First-principles data

TiTeSe4O12 (space group P-1) by MS2 (remark: doubtful: it includes the strain energy of another functional's geometry) -> mixing energy relative to TeSe2O6 and TiSe2O6 in the P21/c structure 1.766 meV per atom